GGA-PBEsol predicts that rhombohedral Hg2Pb3SSe4 [R3m, No. 160] (remark: without LO-TO splitting) has a top zone-centre optical mode of 214 cm^-1. r²SCAN predicts that tetragonal Ga2Se5 [I4/m, No. 87] (remark: without LO-TO splitting) has a top zone-centre optical mode of 293 cm^-1.